Hg3BiI3 (Pm), -4.5% uniaxial strain along [010]
functional: DFT (r2SCAN)
remark: doubtful: two programs disagree under PBEsol
longest Hg bond length in the first coordination shell: 3.232 Å

BaZrNi2Sb2 (R3m)
functional: DFT (LDA)
formation energy from the elements: -0.6 eV/atom

Pb2BiTaO6 (lead bismuth tantalum oxide) (C2/m, monoclinic), -2% (100) biaxial strain
functional: MACE-MPA-0 (machine-learned potential)
average volume per atom: 15 Å3/atom

Cd-Ta-Mo compound CdTa2Mo (P4/mmm, tetragonal), lattice parameters set to CdZr2Mo values
functional: DFT (r2SCAN)
remark: doubtful
Fermi velocity averaged over the Fermi surface: 2.496 10⁵ m/s